Calculated properties

## Ta6C3N in R3
r²SCAN results
unit cell dimension a: 5.399 Å
lattice parameter c: 15.04 Å
mass density: 14.91 g/cm^3
average nearest-neighbor distance: 2.148 Å

## Ta5W3 in Cmmm
HSE06 results
remark: doubtful: it includes the strain energy of another functional's geometry
formation enthalpy: -0.06 eV/atom

## YAgS2 in C2
PBEsol+SOC results
calculated bandgap energy: 1.16 eV

## ZrCu3S4 in I-42m
PET-MAD-S 1.6 (machine-learned potential) results
remark: without LO-TO splitting
top zone-centre optical mode: 358 cm-1

## ScTa5 in Cmmm
GGA-PBEsol results
lowest zone-centre optic mode frequency (negative when imaginary): 73.31 cm-1

## HfGeO4 in I41/a, +2.4% biaxial strain in the (001) plane
DD-RSH-CAM+SOC results
calculated bandgap energy: 7.24 eV

## CaPdIn5 in P4/mmm
optPBE-vdW results
formation enthalpy: -0.36 eV/atom

## MnCoGa in I4mm
r²SCAN results
formation enthalpy: -0.28 eV/atom

## SrCuBiS3 in Cmcm
LDA results
remark: doubtful: it includes the strain energy of another functional's geometry
formation enthalpy: -1.02 eV/atom

## Mg2Cd3S5 in R-3m, -1% biaxial strain in the (10-10) plane
r²SCAN results
remark: without LO-TO splitting
top zone-centre optical mode: 369 cm-1

## BaSrHf3Se8 in Cm
DD-r²SCANH results
calculated direct gap E_g,dir: 2.512 eV

## AlNbO4 in Cmmm
MACE-MPA-0 (machine-learned potential) results
remark: without LO-TO splitting
top zone-centre optical mode: 781 cm-1